{"formula": "Cr₂CuS₃Cl", "sg": "R3̄m, No. 166", "xc": "DFT (PBE)", "ΔE_f [eV/atom]": -0.68}
{"formula": "NiKO₂", "sg": "C2/c, No. 15", "xc": "r²SCAN+U", "volume per atom [Å^3/atom]": 17.8}